Simulation summary

Ti6FeZn (I4/mmm) / r2SCAN / mean atoms-in-molecules (AIM) charge on Ti: 0.44 e / mean atoms-in-molecules (AIM) charge on Fe: -1.43 e / mean atoms-in-molecules (AIM) charge on Zn: -1.19 e
RbTh2Se6 (Immm) / r²SCAN+rVV10 / mean atoms-in-molecules (AIM) charge on Rb: 0.82 e / mean atoms-in-molecules (AIM) charge on Th: 2.23 e / mean atoms-in-molecules (AIM) charge on Se: -0.88 e
NpCoBeP2 (I-4m2) / r2SCAN / mean atoms-in-molecules (AIM) charge on Np: 1.48 e / mean atoms-in-molecules (AIM) charge on Co: -0.08 e / mean atoms-in-molecules (AIM) charge on Be: 1.61 e / mean atoms-in-molecules (AIM) charge on P: -1.51 e
Cu4NiGe2S7 (C2) / r2SCAN / mean atoms-in-molecules (AIM) charge on Cu: 0.56 e / mean atoms-in-molecules (AIM) charge on Ni: 0.73 e / mean atoms-in-molecules (AIM) charge on Ge: 1.32 e / mean atoms-in-molecules (AIM) charge on S: -0.80 e